Computed values

We ran r2SCAN meta-GGA on an In atom (bonded to 4 O and 1 H; to 5 O without the defect; 1.96 Å from the defect) at interstitial H (charge -1; as H on metal; nearest metals Zn at 1.6 Å, In at 2.0 Å, Zn at 2.5 Å, Zn at 2.5 Å and Ga at 3.0 Å) in amorphous InGaZnO4 (remark: such values missed their lab check, which had only other elements; a learned potential made the glass; usually not the lowest form at this charge) and found that its QCC C_Q for In-115 is 261 MHz and its asymmetry parameter of the nuclear quadrupole interaction is 0.30.